Simulation summary

crystal	system	functional	remark	energy to press the molecule through the layer, relative to the gas [eV]
IrF6(ads) on F-precovered Ir(211) with an F areal density of 11.0 × 10^14 cm⁻²	slab area 1.09 × 10⁻¹⁴ cm² per cell	rev-vdW-DF2	a rough estimate, and no saddle; the path's top lies elsewhere	0.12
TaBr5 adsorbed on Al-terminated Al3Ta(110) precovered with 3.6 CH3CH(CH2)CH3 per nm²	1.4 nm² cell	RPBE//rev-vdW-DF2	a rough estimate, and no saddle; the path's top lies elsewhere	3.96
Rh(MeCp)(chd) adsorbed on Rh(211) precovered with 7.9 NH per nm²	1.78 nm² cell, chd: 1,3-cyclohexadiene	r2SCAN+rVV10//rev-vdW-DF2	the slab's lower magnetic state isn't used; a rough estimate, and no saddle	-0.07
Al(CH3CH(CH2)CH3)3 adsorbed on Al/Ni-terminated NiAl(110) precovered with 1.2 iPr-amd per nm²	1.64 nm² cell, iPr-amd: N,N'-diisopropylacetamidinate	rev-vdW-DF2	a rough estimate, and no saddle; the path's top lies elsewhere	1.23